Computed values

compound; space group; case; method; remark; result
intermetallic Y₂Ir₄NiGa₃; C222; Ge_Ga (4-fold site), 1 in 9; DFT (r2SCAN); -; density of states within about 0.4 eV of the Fermi level 0.623 states/eV per atom
Ta₂Mo₅C₃N₄; P6̄m2; P_C (next to 3 Mo and 3 Ta), 16.7% P; TASK; -; density of states within about 0.4 eV of the Fermi level 0.404 states/eV per atom
orthorhombic silicon diarsenide; -; -; evGW0@r²SCAN; -; calculated band gap 1.7 eV
intermetallic MgHf₃Pd₄; P4/mmm; neutral V_Mg, 32-atom cell, from the pure elements; DFT-PBEsol; -; defect formation energy 2.1 eV
zinc aluminum tin oxide ZnAl₂SnO₆; R3; neutral V_Al (site 1 of 2), 40-atom cell; DFT-PBEsol; -; "net spin moment of the cell 3 μB; largest spin moment on one atom 0.323 μB"
InAlS2; I4/mcm; (100) surface, 11.7 Å film; DFT-PBEsol; -; surface energy 0.2 J/m2
MgI2; P3m1; sheet, 4 layers; r²SCAN+D3(BJ)+SOC; -; ionization energy 6.4 eV
1T-tin diselenide; -; Li_Sn, 1 in 9; PET-OMat-S (machine-learned potential); doubtful: it includes the strain energy of another functional's geometry; substitution energy 1.4 eV
Pt₄SSe₄Te₃; Pm; neutral V_Pt (site 3 of 4), 24-atom cell; rVV10; doubtful: this method may have relaxed the cell to another structure than the given one; density of states within about 0.4 eV of the Fermi level 0.435 states/eV per atom
intermetallic TiPtCuAl; F4̄3m; neutral Ti_Pt, 32-atom cell, from the pure elements; DFT (r2SCAN); -; defect formation energy 3.2 eV
GaAl₂PAs₂; Immm; (0 0 1) surface plane, 17.0 Å film; DFT-PBEsol; -; surface energy 0.8 J/m2
hafnium vanadium tin sulfide HfV₂SnS₈; Pm; free-standing 2D crystal, 2 layers; r²SCAN+D3(BJ); -; work function 6.3 eV
InGa₄AsSb₄; Cm; (0 1 0) surface plane, 6.5 Å film; hybrid DFT (HSE06); -; electron affinity 4.4 eV
Fe5Pt3PdNi; P4mm; -; DFT-PBEsol; -; lowest optical phonon at the zone centre (negative if imaginary) 48.27 cm⁻¹
Ir7Ga; Fm-3m; -; DFT (r2SCAN); -; energy of formation -0.1 eV/atom
intermetallic IrSn; P3̄m1; W_Sn, 1 in 18; SOGGA11; -; density of states within about 0.4 eV of the Fermi level 0.410 states/eV per atom
AgIn₂Te₃I; Cm; -; sX-LDA; -; calculated band gap 1.0 eV
BaMnP2Se8; P-3; -; hybrid DFT (HSE06); -; net moment 0.2 μB/atom
Cu2CdSnTe4; I-42m; Fe substituting for Cu, 1 in 8; DFT-PBEsol; doubtful: the moment doesn't fit the electron count, so bands are partly filled on this k-mesh; "net spin moment of the cell 3.304 μB; largest spin moment on one atom 2.829 μB"
intermetallic CuInSn; P4₂/mmc; -; MACE-MPA-0 (machine-learned potential); -; energy of formation 0.0 eV/atom
rock-salt indium phosphide; -; Ag_In, 3.7% Ag; DFT-PBEsol; doubtful; density of states within about 0.4 eV of the Fermi level 0.421 states/eV per atom
In₂SnGeTe₄; P2/m; -; SevenNet-l3i5 (machine-learned potential); -; "shear modulus (Hill average) 19.69 GPa; Young's modulus (Hill average) 50.58 GPa; Poisson's ratio (Hill average) 0.284"
cesium rubidium mercury fluoride CsRbHgF₆; P3m1; neutral V_F (3-fold site), 27-atom cell; DFT-PBEsol; doubtful: the cells may differ in a second way, such as a distortion that only some of them made, so their differences needn't come from the stated change; density of states within about 0.4 eV of the Fermi level 0.579 states/eV per atom
cesium silver tin chloride CsAgSnCl₆; P312; (112̄0) surface plane, 10.2 Å film; DFT-PBEsol; -; ionization energy 6.4 eV